A surface Zr atom (bonded to 6 O, and to O of the adsorbate; 1.4 Å below the adsorbate-free surface's top heavy atom) beside intact adsorbed MoO2Cl2 on clean monoclinic ZrO$_{2}$($\bar{1}$11) surface (adsorbed at a surface density of 0.75 × 10¹⁴ per cm²) was studied in r²SCAN on r²SCAN+rVV10 geometries (remark: at best metastable, as a reacted form is lower), where its Bader charge on Zr in the ground state equals 2.65 e and its Bader charge on core-ionised Zr, counting the hole's positive charge equals 2.70 e.